Calculated properties

Crystal, Space group, System, Theory, Mean outward shift of the defect site's first shell of neighbours [Å], Largest shift of a host atom [Å]
NiCu5, "Amm2, No. 38", "Va_Cu⁰ (site 1 of 5), supercell of 36 atoms", DFT-r2SCAN, -0.025, 0.032
ScFeAl, "Amm2, No. 38", "Sc_Al⁰ (next to 2 Al, 4 Fe and 6 Sc), supercell of 36 atoms", DFT-r2SCAN, 0.057, 0.088
SnGe5N8, "I-4, No. 82", "Sn_Ge⁰ (site 2 of 2), supercell of 28 atoms", DFT-r2SCAN, 0.167, 0.176
NaMg2AlS4, I-42m, "neutral Mg-on-Al antisite, 64-atom cell", DFT-r2SCAN, 0.141, 0.198
Li2Ba2PSb, "P-6m2, No. 187", "Va_P⁰, supercell of 24 atoms", DFT-r2SCAN, 0.344, 0.344
Ti2TaW3N6, Pmm2, "neutral N vacancy (next to 2 Ti and 4 W), 24-atom cell", DFT-r2SCAN, -0.008, 0.030
VTaO4, "I-4m2, No. 119", "Va_Ta⁰, supercell of 30 atoms", DFT-r2SCAN, 0.210, 0.376
La2Rh3AuGa4, "P-4m2, No. 115", "Va_Rh⁰ (4-fold site), supercell of 30 atoms", DFT-r2SCAN, -0.062, 0.193
La2Ni4GaSi3, "P-4m2, No. 115", "La_Ni⁰ (site 3 of 3), supercell of 30 atoms", DFT-r2SCAN, 0.406, 0.498
SnGe2N4, "Fd-3m, No. 227", "Va_Ge⁰, supercell of 28 atoms", DFT-r2SCAN, 0.176, 0.203
Ru2Co3Ni, "Pm, No. 6", "Va_Ru⁰ (site 2 of 4), supercell of 36 atoms", DFT-r2SCAN, -0.038, 0.073
Mg2Zn3Al, "R-3m, No. 166", "Va_Mg⁰, supercell of 24 atoms", DFT-r2SCAN, -0.012, 0.131